Calculated properties

We ran DFT (PBEsol) on a neutral In vacancy in Mg2CuInSe4 (Cm) (32-atom cell) (remark: doubtful: the moment doesn't fit the electron count, so bands are partly filled on this k-mesh) and found that its calculated largest energy gap near the Fermi level is 0.230 eV and its calculated occupied-unoccupied gap is 0.000 eV.